Simulation summary

Compound, Symmetry, Case, Theory, Remark, Result
tetragonal Zn2Ru2CaB, P4/mmm, -, DFT-HSE06, -, volume 15.9 Å³ per atom
InGaTe2, P4/mmm, at 1.5 GPa, DFT-HSE06, -, calculated band gap 0.00 eV
KLiPdO2, C2/m, -, MACE-MPA-0 (machine-learned potential), without LO-TO splitting, highest zone-center phonon frequency 523 cm⁻¹
tetragonal ZnAuHfSc, P4mm, -, DFT-PBEsol, doubtful, density of states within about 0.2 eV of the Fermi level 0.856 states/eV per atom; mean Fermi velocity 2.708 10⁵ m/s